Simulation summary

Task: estimate the RPBE//rev-vdW-DF2 result for the dissociation of adsorbed CH₃CH(CH₃)OH into adsorbed CH₃CH(CH₃)O and H on Br-precovered Mo(110) (5.3 Br atoms per nm²) (1.12 nm² surface supercell) (remark: the layer rearranges into a higher form than its reference, and a lower one may exist; the reactant is unbound in this method, so this means little).
Answer: forward activation barrier from the adsorbed reactant 0.52 eV

Task: estimate the r²SCAN+rVV10//rev-vdW-DF2 result for Rh(acac)3* → Rh(CH₃C(O)CHC(CH₂)O)(acac)2* + H* on Rh(211)/H (10.1 H per nm²) (1.78 nm² cell, acac: acetylacetonate) (remark: the same calculation in rev-vdW-DF2 missed its lab check on clean surfaces' barriers; the slab's lower magnetic state isn't used).
Answer: forward activation barrier from the adsorbed reactant 0.60 eV and ETS(covered) − ETS(clean), both relative to the gas phase 1.01 eV